Task: estimate the r2SCAN result for MnFeCoGa [Pmmm].
Answer: imaginary part of the interband dielectric function at 3 eV 13 and imaginary part of the interband dielectric function at 5 eV 8.2

Q: What does r2SCAN give for Ga3LaPt [#119]?
A: The imaginary part of the interband dielectric function at 0.5 eV is 51, the imaginary part of the interband dielectric function at 0.75 eV is 37, the imaginary part of the interband dielectric function at 1 eV is 30, the imaginary part of the interband dielectric function at 1.25 eV is 20, the imaginary part of the interband dielectric function at 1.5 eV is 19 and the imaginary part of the interband dielectric function at 2 eV is 19.

Q: What does r2SCAN give for B2CoFe [#31]?
A: The imaginary part of the interband dielectric function at 0.5 eV is 34, the imaginary part of the interband dielectric function at 0.75 eV is 40, the imaginary part of the interband dielectric function at 1 eV is 37, the imaginary part of the interband dielectric function at 1.25 eV is 36, the imaginary part of the interband dielectric function at 1.5 eV is 33 and the imaginary part of the interband dielectric function at 2 eV is 23.

Q: What does r2SCAN give for Ca2CuZn5 [#63]?
A: The imaginary part of the interband dielectric function at 0.5 eV is 108, the imaginary part of the interband dielectric function at 0.75 eV is 80, the imaginary part of the interband dielectric function at 1 eV is 54, the imaginary part of the interband dielectric function at 1.25 eV is 34, the imaginary part of the interband dielectric function at 1.5 eV is 24 and the imaginary part of the interband dielectric function at 2 eV is 12.

Q: What does r2SCAN give for Ag4BaZn4 [#87]?
A: The imaginary part of the interband dielectric function at 3 eV is 5.2 and the imaginary part of the interband dielectric function at 5 eV is 3.6.

Q: What does r2SCAN give for Cu2Ga7Sc3 [#166]?
A: The imaginary part of the interband dielectric function at 0.5 eV is 42, the imaginary part of the interband dielectric function at 0.75 eV is 26, the imaginary part of the interband dielectric function at 1 eV is 25, the imaginary part of the interband dielectric function at 1.25 eV is 30, the imaginary part of the interband dielectric function at 1.5 eV is 30 and the imaginary part of the interband dielectric function at 2 eV is 33.

Task: estimate the r2SCAN result for TiPd12Sn3 [P4/mmm].
Answer: imaginary part of the interband dielectric function at 0.5 eV 49, imaginary part of the interband dielectric function at 0.75 eV 45, imaginary part of the interband dielectric function at 1 eV 45, imaginary part of the interband dielectric function at 1.25 eV 53, imaginary part of the interband dielectric function at 1.5 eV 46 and imaginary part of the interband dielectric function at 2 eV 37

Task: estimate the r2SCAN result for Ga2SiSrZn [#44].
Answer: imaginary part of the interband dielectric function at 3 eV 22 and imaginary part of the interband dielectric function at 5 eV 6.3

Task: estimate the r2SCAN result for V2IrB2 [Pnnm].
Answer: imaginary part of the interband dielectric function at 0.5 eV 104, imaginary part of the interband dielectric function at 0.75 eV 72, imaginary part of the interband dielectric function at 1 eV 54, imaginary part of the interband dielectric function at 1.25 eV 40, imaginary part of the interband dielectric function at 1.5 eV 36 and imaginary part of the interband dielectric function at 2 eV 22

Q: What does r2SCAN give for AlV2W [#123]?
A: The imaginary part of the interband dielectric function at 0.5 eV is 10, the imaginary part of the interband dielectric function at 0.75 eV is 32, the imaginary part of the interband dielectric function at 1 eV is 45, the imaginary part of the interband dielectric function at 1.25 eV is 46, the imaginary part of the interband dielectric function at 1.5 eV is 36 and the imaginary part of the interband dielectric function at 2 eV is 35.

Q: What does r2SCAN give for C2Ta2Zr [#71]?
A: The imaginary part of the interband dielectric function at 3 eV is 15 and the imaginary part of the interband dielectric function at 5 eV is 12.

Task: estimate the r2SCAN result for Os2PrSi2 [#139].
Answer: imaginary part of the interband dielectric function at 0.5 eV 48, imaginary part of the interband dielectric function at 0.75 eV 29, imaginary part of the interband dielectric function at 1 eV 18, imaginary part of the interband dielectric function at 1.25 eV 13, imaginary part of the interband dielectric function at 1.5 eV 11 and imaginary part of the interband dielectric function at 2 eV 9.8